Computed values

The band of the antisymmetric deformation of CH3 bonded to Al (4 modes per cell) at the reacting site after the step Si-H* + AlMe3 → Si-AlMe2* + CH4 on H-terminated Si(100)-(2×1) (one H per dimer atom) (cell covering 1.2 square nanometres) was studied in PBEsol (remark: the product may have lower forms), where its harmonic wavenumber (intensity-weighted mean) equals 1362 cm-1. The band of the O-H stretch of weakly hydrogen-bonded OH bonded to Si (the lower in wavenumber of 2 such; one mode per cell) at the reacting site after the step Hf-O-H* + ZrCl4 → Hf-O-ZrCl3* + HCl (earlier: HfCl4 binds at O-H and loses Cl as HCl, then H2O replaces the grafted group's Cl with OH, releasing HCl (three times)) on OH-terminated α-cristobalite SiO2(101) with 4.9 single Si-OH groups per nm² (cell covering 1.6 square nanometres) was studied in r2SCAN+rVV10 (remark: such values missed their lab check in r2SCAN+rVV10; the product may have lower forms), where its harmonic wavenumber equals 3634 cm-1 and its harmonic wavenumber with D in place of H equals 2646 cm-1.